{"compound": "Cd2Si(P2O7)2", "space_group": "C2/c", "system": "(100) surface, ending in Cd over O, from the bulk band edges", "method": "HSE", "electron affinity [eV]": 2.1}
{"compound": "orthorhombic YF₃", "system": "interstitial Ti diffusion, 2+ charge state, unpaired electrons: 2", "method": "r²SCAN", "ΔEm ([0 1 0] direction) [eV]": 1.36, "upper bound on the 3D migration barrier [eV]": 1.94}
{"compound": "Mg2CdTe3", "space_group": "Cc", "system": "(010) surface, ending in MgCdTe2 over Mg2Te2", "method": "r2SCAN+rVV10", "shift of the outer Te atoms toward the vacuum, relative to the slab midplane [Å]": 0.20, "shift of the outer Cd atoms toward the vacuum, relative to the slab midplane [Å]": -0.58, "shift of the outer Mg atoms toward the vacuum, relative to the slab midplane [Å]": -0.54}
{"compound": "ordered Cd₀.₇₅Zn₀.₂₅Te", "space_group": "I4̄2m", "system": "Cd-site In, 4d site at (0, 0.5, 0.25)", "method": "DD-RSH-CAM", "(+/0) defect level above the top of the valence band [eV]": 2.11, "donor ionization energy (+/0) [eV]": 0.01}
{"compound": "spinel ZnAl₂S₄", "system": "S-on-Zn antisite defect", "method": "r2SCAN with HSE06 band edges", "(2+/+) defect level above the top of the valence band [eV]": 0.66, "(2+/+) defect level below the bottom of the conduction band [eV]": 2.77, "(+/0) defect level above the top of the valence band [eV]": 0.88, "donor ionization energy (+/0) [eV]": 2.55, "acceptor ionization energy (0/-) [eV]": 2.09, "(0/-) defect level below the bottom of the conduction band [eV]": 1.34}
{"compound": "IrAl₄Ge", "space_group": "I4₁/amd", "system": "(112) facet, Al termination above Al and IrGe", "method": "r²SCAN", "tensile surface stress τ averaged over in-plane directions [N/m]": 0.9}
{"compound": "Cd₂ZnO₃", "space_group": "Imm2", "system": "Zn-site Al", "method": "HSE", "remark": "further charges may be stable", "(+/0) defect level above the top of the valence band [eV]": 1.25, "donor ionization energy (+/0) [eV]": 0.01}
{"compound": "BaS₃", "space_group": "P4̄2₁m", "system": "S-site Se, Wyckoff site 2c, atomic coordinates 0, 0.5, 0.21", "method": "r2SCAN+rVV10 with HSE06 band edges", "remark": "further charges may be stable", "number of unpaired spins in charge state +1": 1, "number of unpaired spins in charge state 0": 0.00}
{"compound": "Ta₄Co₅As₅", "space_group": "I4̄", "system": "As-site Te, Wyckoff 2c, x = 0, y = 0.5, z = 0.25, in the chemical potential limit that most favors the defect", "method": "r2SCAN with HSE06 band edges", "formation energy with the Fermi level at midgap [eV]": 0.20}
{"compound": "YbNi₂B₂C", "space_group": "I4/mmm", "system": "(101) facet, Yb termination above Ni", "method": "r²SCAN", "E_vac − EF [eV]": 2.5}
{"compound": "double perovskite Ba₂MgMoO₆", "system": "self-trapped electron polaron", "method": "r²SCAN", "EST [eV]": 0.27, "energy level below the conduction band minimum [eV]": 1.10, "structural distortion energy ΔE_dist [eV]": 0.83}
{"compound": "zinc blende ZnS", "space_group": "F4̄3m", "system": "S-on-Zn antisite defect", "method": "DD-RSH-CAM", "spectral width of the emission at room temperature (h⁺ capture, initial q = -1) [eV]": 0.65}
{"compound": "Zr₂Ni₂GaBi", "space_group": "I4̄2d", "system": "(001) facet, Zr termination above GaBi, from the bulk band edges", "method": "r²SCAN", "ionization potential (IP) [eV]": 4.3}
{"compound": "SrZn2(AsO4)2", "space_group": "P21/c", "system": "As vacancy, site 4e at 0.45 0.7 0.06", "method": "HSE", "remark": "further charges may be stable", "(2+/+) defect level above the top of the valence band [eV]": 1.80, "(2+/+) defect level below the bottom of the conduction band [eV]": 3.28, "(+/0) defect level above the top of the valence band [eV]": 2.26, "donor ionization energy (+/0) [eV]": 2.81, "acceptor ionization energy (0/-) [eV]": 2.78, "(0/-) defect level below the bottom of the conduction band [eV]": 2.29}
{"compound": "monoclinic ZrO2", "space_group": "P21/c", "system": "Si on Zr's site next to Y on Zr's site", "method": "PBE0", "remark": "some electrons of Si_Zr–Y_Zr(-3) may be the host's own", "(-/3-) defect level above the top of the valence band [eV]": 5.47}
{"compound": "La3CuSiSe7", "space_group": "P63", "system": "P on Si's site, in the growth that favours it most", "method": "r2SCAN+rVV10 with HSE06 band edges", "remark": "further charges may be stable", "formation energy with the Fermi level at midgap [eV]": 0.42}
{"compound": "Ba₂YRu₀.₅Ir₀.₅O₆", "space_group": "Fm3̄m", "system": "substitutionally disordered alloy", "method": "r²SCAN", "atomic volume [Å3/atom]": 15}
{"compound": "Sr₂SnS₄", "space_group": "Ama2", "system": "Sn-on-Sr antisite defect, Wyckoff site 4b, x = 0.25, y = 0.19, z = 0.46, growth conditions minimizing the defect formation energy", "method": "r2SCAN+rVV10 with HSE06 band edges", "remark": "further charges may be stable", "defect formation energy of the +2 charge state for EF at the valence band edge [eV]": -1.34, "defect formation energy of the +1 charge state for EF at the valence band edge [eV]": -0.49, "defect formation energy of the 0 charge state for EF at the valence band edge [eV]": 0.41}
{"compound": "Cd₃SeS₂", "space_group": "Fdd2", "system": "(132) facet, Cd₃SeS₂ termination above Cd₃SeS₂, from the bulk band edges", "method": "r2SCAN+rVV10", "ionization potential (IP) [eV]": 6.2}
{"compound": "Mg₆Se₅S", "space_group": "C2/m", "system": "Mg-site Li, 8j site at (0.24, 0.34, 0.75)", "method": "r2SCAN with HSE06 band edges", "remark": "further charges may be stable", "number of unpaired spins in charge state 0": 1, "number of unpaired spins in charge state -1": 0.00}
{"compound": "CdGeO3 ilmenite", "space_group": "R-3", "system": "neutral Cd vacancy, Cd-rich", "method": "r²SCAN", "formation energy [eV]": 5.6}
{"compound": "Ho₂Si₄CN₆", "space_group": "P2₁/c", "system": "Ho vacancy, 4e Wyckoff site, (x, y, z) = (0.17, 0.07, 0.91)", "method": "DD-RSH-CAM", "remark": "further charges may be stable; 4f levels left out", "(2+/2-) defect level above the top of the valence band [eV]": 1.04, "(2+/2-) defect level below the bottom of the conduction band [eV]": 3.97, "(2-/3-) defect level above the top of the valence band [eV]": 2.02, "(2-/3-) defect level below the bottom of the conduction band [eV]": 2.99}
{"compound": "YSbSe3", "space_group": "P21/m", "system": "Se on Sb's site, in the growth that favours it most", "method": "r2SCAN+rVV10 with HSE06 band edges", "formation energy with the Fermi level at midgap [eV]": 1.09}
{"compound": "cubic Laves phase MgCu₂", "system": "(100) facet, Mg termination above 2 Cu", "method": "r²SCAN", "E_vac − EF [eV]": 3.6}